Computed values

crystal  system  functional  remark  transition-state destabilization relative to the clean surface, both energies referenced to the gas (positive = less stable) [eV]
reaction Ni(Me-amd)2* → Ni(Me-amd)* + Me-amd* on Al/Ni-terminated NiAl(110) precovered with 7.3 CH3 per nm²  1.64 nm² cell, Me-amd: N,N'-dimethylacetamidinate  r²SCAN+rVV10//rev-vdW-DF2  the same calculation in rev-vdW-DF2 missed its lab check on clean surfaces' barriers; it binds differently on the clean surface  1.79
reaction Ru(PhEt)(chd)* → Ru(chd)* + PhEt* on Ru(0001) precovered with 7.5 CO per nm²  1.59 nm² cell, PhEt: ethylbenzene, chd: 1,3-cyclohexadiene  rev-vdW-DF2  this method missed its lab check on clean surfaces' barriers; the clean surface's value is doubtful; DFT didn't follow the whole path; the saddle is mainly another motion than the bond's breaking  -0.31
elementary step (CH₃)₂NNH₂* → CH₃N(CH₂)NH₂* + H* on the Rh(111) surface precovered by 2.5 Me-amd nm⁻²  1.57 nm² cell, Me-amd: N,N'-dimethylacetamidinate  rev-vdW-DF2  this method missed its lab check on clean surfaces' barriers; the clean surface's cell may differ in width  0.62
reaction MoHCp(CO)3* + H* → MoH(CO)3* + CpH* on Mo(110) precovered with 11.4 H per nm²  1.75 nm² cell  RPBE//rev-vdW-DF2  the barrier may be far too high, as the path may not begin at the reactant's lowest pose; the path's real top is probably higher; only an estimate, as no saddle converged; the clean surface's cell may differ in width; the clean surface's value is doubtful  0.89
elementary step TaBr₅* → TaBr₄* + Br* on TaSi₂(101̄2) (Si termination) with CH₃ pre-adsorbed at 6.5 per nm²  1.53 nm² cell  optB88-vdW//rev-vdW-DF2  the same calculation in rev-vdW-DF2 missed its lab check on clean surfaces' barriers; the saddle has no imaginary mode on a rigid slab; the surface itself rearranges; the layer rearranges into a higher form than its reference, and a lower one may exist; getting through the layer probably has a higher barrier; it binds differently on the clean surface  1.53
the reaction CH3OH* → CH3O* + H* on Ir(211) precovered with 1.6 (EtCp) per nm²  1.82 nm² cell  optB88-vdW//rev-vdW-DF2  the same calculation in rev-vdW-DF2 missed its lab check on clean surfaces' barriers; the clean surface's cell may differ in width  -0.04
bond cleavage in AlH(CH₃)₂* yielding Al(CH₃)₂* and H* on the Al/Rh-terminated (110) facet of RhAl decorated with Rh adatoms at 15.8 nm⁻²  1.01 nm² cell  optB88-vdW//rev-vdW-DF2  the same calculation in rev-vdW-DF2 missed its lab check on clean surfaces' barriers; the clean surface was searched harder than the layer; the clean surface's value is doubtful; the top lies below the separated reactants or products  -0.79
the reaction Ti(N(CH3)2)2Cl2* → Ti(N(CH3)2)2Cl* + Cl* on Al-terminated γ-TiAl(110) precovered with 3.7 CH3CH(CH2)CH3 per nm²  1.37 nm² cell  optB88-vdW//rev-vdW-DF2  the same calculation in rev-vdW-DF2 missed its lab check on clean surfaces' barriers; the surface itself rearranges; the layer rearranges into a higher form than its reference, and a lower one may exist; may include a further rebuilding of the surface; getting through the layer probably has a higher barrier; it binds differently on the clean surface  2.82
MoI₄* + Si* → MoI₃* + SiI* on Mo₃Si(110) (Si termination, precovered with 8.9 Si per nm²)  1.35 nm² cell  rev-vdW-DF2  this method missed its lab check on clean surfaces' barriers; the clean surface's value is doubtful  1.60
reaction SiH₃SiH₂* → SiH₃* + SiH₂* on Ru/Si-terminated CsCl-type RuSi(110) precovered with 8.2 Si per nm²  0.97 nm² cell  rev-vdW-DF2  this method missed its lab check on clean surfaces' barriers; the clean surface's value is doubtful  0.79
reaction Co(Me-amd)2* → Co(CH3NC(CH3)NCH2)(Me-amd)* + H* on Co/Si-terminated CoSi(100) precovered with 5.1 CH3 per nm²  1.56 nm² cell, Me-amd: N,N'-dimethylacetamidinate  optB88-vdW//rev-vdW-DF2  the same calculation in rev-vdW-DF2 missed its lab check on clean surfaces' barriers; the clean surface was searched harder than the layer; it binds differently on the clean surface  1.95
Pt(CH₃)₂(CO)₂* ⟶ Pt(CH₂)(CH₃)(CO)₂* + H* on a 5.7 nm⁻² I-precovered, Si-terminated PtSi(011) surface (b < a < c)  1.58 nm² cell  r²SCAN+rVV10//rev-vdW-DF2  the same calculation in rev-vdW-DF2 missed its lab check on clean surfaces' barriers; the surface itself rearranges; it binds differently on the clean surface  3.06
surface reaction W(CH₃)₆(ad) → W(CH₂)(CH₃)₅(ad) + H(ad) on the Si termination of tetragonal WSi₂(112) in the presence of preadsorbed Si (14.5 atoms per nm²)  1.24 nm² cell  RPBE//rev-vdW-DF2  the search may have missed a lower arrangement of the layer; a lower path, on which other bonds change too, may exist; the barrier may be too low, as DFT didn't follow the whole path; it binds differently on the clean surface; the clean surface's value is doubtful  0.82
reaction SiH₄* + Cl* -> SiH₃* + HCl* on silicon-terminated NiSi₂(111) precovered with 9.5 Cl/nm²  1.15 nm² cell  RPBE//rev-vdW-DF2  the barrier may be too high, as the path starts above the reactants' lowest state; the surface itself rearranges; the layer rearranges into a higher form than its reference, and a lower one may exist; the clean surface's value is doubtful; it binds differently on the clean surface  3.75
reaction Ti(N(CH3)2)2Cl2* → Ti(N(CH3)2)Cl2* + N(CH3)2* on Si-terminated C54-TiSi2(111) precovered with 8.8 Cl per nm²  1.36 nm² cell  optB88-vdW//rev-vdW-DF2  the same calculation in rev-vdW-DF2 missed its lab check on clean surfaces' barriers; the surface itself rearranges; counts from the reactant's rearranged layer; the top may be too high, as its layer is in a higher form than the reactant's; the search may have missed a lower arrangement of the layer; may include a further rebuilding of the surface; DFT didn't follow the whole path; it binds differently on the clean surface  4.61
dissociation of Al(CH₃)₂Cl* into Al(CH₃)Cl* and CH₃* on the Al/Ir-terminated IrAl(110) surface precovered with 15.6 Ir atoms per nm²  1.02 nm² cell  r²SCAN+rVV10//rev-vdW-DF2  the same calculation in rev-vdW-DF2 missed its lab check on clean surfaces' barriers; the clean surface's value is doubtful; further bonds break past the saddle  -0.49
the reaction TiCpCl3* → TiCl3* + (Cp)* on Al-terminated Al3Ti(110) precovered with 7.1 CH3 per nm²  1.4 nm² cell  optB88-vdW//rev-vdW-DF2  the same calculation in rev-vdW-DF2 missed its lab check on clean surfaces' barriers; the layer has a lower arrangement that the search missed; the program warned about an electronic state; the layer rearranges into a lower form than its reference; the search may have missed a lower arrangement of the layer; the layer is metastable; only an estimate, as no saddle converged; it binds differently on the clean surface; the clean surface's value is doubtful  3.53
splitting of SiF₄* into SiF₃* and F* on Si-terminated RhSi(011) in the MnP structure type, indexed with b < a < c, precovered by 15.2 Si per square nanometre  1.58 nm² cell  RPBE//rev-vdW-DF2  it binds differently on the clean surface  -0.04
the reaction Cu(hfac)(vtms)* → Cu(CF3C(O)CC(CF3)O)(vtms)* + H* on Al-terminated θ-CuAl2(001) precovered with 1.6 hfac per nm²  1.83 nm² cell, hfac: hexafluoroacetylacetonate, vtms: vinyltrimethylsilane, SiC5H12  optB88-vdW//rev-vdW-DF2  the same calculation in rev-vdW-DF2 missed its lab check on clean surfaces' barriers; the surface itself rearranges; the layer rearranges into a higher form than its reference, and a lower one may exist; it binds differently on the clean surface  1.37
reaction Ru(tmm)(CO)3* → Ru(CH2C(CH)CH2)(CO)3* + H* on Al-terminated RuAl(100) precovered with 14.9 Al per nm²  1.61 nm² cell, tmm: trimethylenemethane  RPBE//rev-vdW-DF2  the surface itself rearranges; the layer is metastable; a lower path, on which other bonds change too, may exist; it binds differently on the clean surface  0.01
reaction SiH4* → SiH3* + H* on Si-terminated tetragonal MoSi2(112) precovered with 3.6 (Cp) per nm²  1.65 nm² cell  r²SCAN+rVV10//rev-vdW-DF2  the same calculation in rev-vdW-DF2 missed its lab check on clean surfaces' barriers; the barrier may be too high, as the path starts above the reactants' lowest state; the layer rearranges into a higher form than its reference, and a lower one may exist; the search may have missed a lower arrangement of the layer; the clean surface's cell may differ in width; it binds differently on the clean surface  0.67
the reaction Si3H8* → SiH3SiH2SiH2* + H* on Si-terminated CoSi2(111) precovered with 3.6 CO per nm²  1.12 nm² cell  RPBE//rev-vdW-DF2  the clean surface's value is doubtful; it binds differently on the clean surface  0.61